Calculated properties

[r2SCAN+U] monoclinic manganese fluoride MnF₃ (C2/c): calculated electronic band gap = 0.73 eV
[r2SCAN] tetragonal lanthanum magnesium rhodium silicide La₂MgRh₄Si₃ (P-4m2): imaginary dielectric function ε2 (interband only) at 3 eV = 13, imaginary dielectric function ε2 (interband only) at 5 eV = 7.9